lutetium bismuth rhodium oxide (Lu15Bi16RhO48) [R3, No. 146] by r²SCANh => magnetic moment 0.00 μB per atom
CsRbTlAlS4 [C2/c, No. 15] by r2SCAN => magnetic moment 0.00 μB per atom
Co4GeP3 [P21/m, No. 11] by r2SCAN (remark: the magnetic order is undecided) => magnetic moment 0.06 μB per atom
scandium indium sulfide (Sc7In3S12) [P-1, No. 2] by PBEsol => magnetic moment 0.00 μB per atom
La-Ag-Pb compound LaAgPb2 [P4/mmm, No. 123] by r2SCAN => magnetic moment 0.00 μB per atom
Mg6SbAsN2 [Fm-3m] by r²SCAN+rVV10 => magnetic moment 0.00 μB per atom
beryllium tungsten nitride (Be3WN4) [Pmn21, No. 31] by r²SCAN+rVV10 => magnetic moment 0.00 μB per atom
disilicon dinitride oxide (Si2ON2) [R-3m, No. 166] by rev-vdW-DF2 => magnetic moment 0.00 μB per atom
Li3GeBO5 [Pna21, No. 33] by r2SCAN => magnetic moment 0.00 μB per atom
lithium iron cobalt nitride (Li4FeCoN2) [P-3m1, No. 164] by r2SCAN => magnetic moment 0.00 μB per atom
titanium nitride (Ti33N40) [P4/m, No. 83] by OFR2 => magnetic moment 0.00 μB per atom
calcium difluoride (CaF2) [Pnma, No. 62] by r²SCAN+rVV10 => magnetic moment 0.00 μB per atom